Calculated properties

[HSE06 hybrid DFT] m-HfO₂, Ba substituting for Hf, charge state -1, total spin 1/2, approximate point group C1 (remark: this charge is never the stable one): net spin on all the Ba atoms = 0.02 electrons, net spin on all the Hf atoms = -0.03 electrons, net spin on all the O atoms = 1.01 electrons